Calculated properties

Crystal & Space group & Case & Theory & Remark & Result & observed \\
\hline
BaSrAg2O8 & P1 & - & GGA-PBEsol & - & average volume per atom 14.9 Å³/atom & - \\
Na2TlNbO4 & I-42m & +1% biaxial strain parallel to (110) & mBJ & - & harmonic mean of the directional hole effective masses 2.277 m_e & - \\
sodium hexafluorotitanate & P-31m & in the Ag2TiF6 lattice & PET-MAD-S 1.6+D3(BJ) (machine-learned potential) & - & elastic stiffness constant C44 17.11 GPa; Voigt-Reuss-Hill Poisson ratio ν_VRH 0.223; vL (polycrystal) 4.070 km/s; transverse wave speed cT in a polycrystalline solid 2.431 km/s; Debye temperature (elastic) 330.9 K & - \\
Co3Pt2Ni3 & R-3m & - & PBEsol+DMFT & - & max. long-lived d moment (PM state) 1.789 Bohr magnetons; maximum short-time (τ = 0) d-shell moment 1.967 Bohr magnetons & - \\
Sc4ZrNi5 & P4/mmm & sheared by +4.5% between the [001] and [100] axes & r²SCAN & - & mean density of states in a window of roughly ±0.2 eV centred on EF 0.752 states/eV per atom; strain energy 5.158 meV atom⁻¹; shear stress 2.201 GPa & - \\
ZnY2SiN4 & I-42m & on the lattice of ZnY2GeN4 & HSE & - & calculated smallest direct gap 2.616 eV & - \\
Cd3PbSe4 & Pm-3m & in the Cd3PbS4 lattice & rSCAN & - & mean density of states in a window of roughly ±0.2 eV centred on EF 0.121 states/eV per atom & - \\
carbon ditelluride & P42/mnm & - & r²SCAN+D3(BJ) & - & electron band mass 0.65 m_e & - \\
MoMg6 & Fm-3m & - & PET-OMat-S (machine-learned potential) & - & formation energy from the elements 0.23 eV atom⁻¹ & - \\
PdZnO2 & R-3m & - & r²SCAN & - & mean density of states in a window of roughly ±0.2 eV centred on EF 0.661 states/eV per atom; average vF 3.813 10⁵ m/s & - \\
InBAs2 & P3m1 & - & GGA-PBEsol & - & mean density of states in a window of roughly ±0.2 eV centred on EF 0.207 states/eV per atom & - \\
Gd2CN2O2 & P-3m1 & -1.6% biaxial strain parallel to (0001) & GGA-PBEsol & - & net magnetization 2.00 μB/atom & - \\
MgGa2Te4 & C2 & - & BLYP+D3(BJ) & doubtful: it includes the strain energy of another functional's geometry & total energy with respect to the I-42m-ordered phase -9.590 meV atom⁻¹ & - \\
Zr5Co & Cmmm & - & HSE & - & formation energy from the elements 0.08 eV atom⁻¹ & - \\
Sc2PtPdGa2 & P-6m2 & - & SevenNet-l3i5 (machine-learned potential) & - & average volume per atom 17.5 Å³/atom & - \\
CaLaSe2 & P4/mmm & -0.75% biaxial strain parallel to (001) & GGA-PBEsol & - & mean density of states in a window of roughly ±0.2 eV centred on EF 0.336 states/eV per atom; average vF 7.154 10⁵ m/s; strain energy 1.868 meV atom⁻¹; ⟨σ∥⟩ (tension positive) -1.382 GPa & - \\
delafossite YCuO2 & R-3m & +3% biaxial strain in the (0001) plane, other dimensions held & OFR2 & doubtful & harmonic mean of the directional hole effective masses 1.739 m_e & - \\
Cr4AlGa & Cmmm & - & PET-OMat-S (machine-learned potential) & without LO-TO splitting & highest optical phonon frequency at Γ 360 cm⁻¹ & - \\
C6H16ClIN2Zn & C2/c & at 2 gigapascals & SevenNet-l3i5+D3(BJ) (machine-learned potential) & without LO-TO splitting & highest optical phonon frequency at Γ 3131 cm⁻¹ & - \\
cadmoselite (cadmium selenide) & - & sheared by +6.75% between the [11-20] and [0001] axes & HSE & - & electron band mass 0.11 m_e & unstrained CdSe (P63mc): electron mass 0.13 m_e (mean value) \\
TaV3Co4Ge4 & Cm & - & HSE12 & - & mean density of states in a window of roughly ±0.4 eV centred on EF 0.216 states/eV per atom & - \\
CoPt2PdGe4 & Pm & - & GGA-PBEsol & - & mean density of states in a window of roughly ±0.2 eV centred on EF 0.332 states/eV per atom & - \\
orthorhombic perovskite strontium zirconate & Pnma & [100] axis strained uniaxially by -1.2% & HSE & - & calculated smallest direct gap 5.351 eV; strain energy 1.378 meV atom⁻¹; uniaxial stress σ (positive in tension) -2.656 GPa & - \\
hexagonal molybdenum phosphide & - & -2% biaxial strain parallel to (11-20) & PBEsol+DMFT & - & max. long-lived d moment (PM state) 0.021 Bohr magnetons; maximum short-time (τ = 0) d-shell moment 1.709 Bohr magnetons; mass enhancement m*/m 1.089 & - \\
CH2As4 & P1 & - & PET-OMat-S+D3(BJ) (machine-learned potential) & doubtful: it relaxed to a cell whose proportions differ from the given one's by over 8% & formation energy from the elements 0.39 eV atom⁻¹ & - \\
La2Sc4As2S & Cm & -0.8% biaxial strain parallel to (001) & HSE & - & mean density of states in a window of roughly ±0.2 eV centred on EF 0.595 states/eV per atom; strain energy 1.151 meV atom⁻¹; ⟨σ∥⟩ (tension positive) -0.933 GPa & - \\
LuHI2 & P63/mmc & - & rev-vdW-DF2 & - & electron band mass 0.60 m_e & - \\
RuCrSb2 & Pmc21 & - & GGA-PBEsol & - & mean density of states in a window of roughly ±0.2 eV centred on EF 0.524 states/eV per atom; spin polarization P close to the Fermi level -21.59 %; highest spin magnetic moment among all atomic sites 2.667 Bohr magnetons & - \\
Ga6AsSb5 & Pmm2 & - & r²SCAN & - & VRH shear modulus G 36.84 GPa; Young's modulus E in the Hill approximation 90.88 GPa; Voigt-Reuss-Hill Poisson ratio ν_VRH 0.234; HV (empirical estimate) 5.563 GPa; vL (polycrystal) 4.393 km/s & - \\
Nb5Zn & P4/mmm & - & GGA-PBEsol & - & formation energy from the elements 0.08 eV atom⁻¹ & - \\
Ti4IrCo & P4/mmm & sheared by +3.6% between the [100] and [001] axes & r²SCAN & - & net magnetization 0.08 μB/atom & - \\
Cs2PbTe2 & Ibam & -2.4% biaxial strain parallel to (001) & B1WC & - & calculated smallest direct gap 2.328 eV & - \\